Simulation summary

We ran r2SCAN meta-GGA on CaO (calcium oxide) [Fm$\bar{3}$m] ([110] tensile deformation with full transverse and shear relaxation) (remark: past the first instability in r2SCAN) and found that its distance between the Ca-O neighbours that the load stretches most (at 32.5% tensile strain) is 2.819 Å, its distance between the Ca-O neighbours that the load stretches most (at 35% tensile strain) is 2.858 Å and its distance between the Ca-O neighbours that the load stretches most (at 37.5% tensile strain) is 2.898 Å.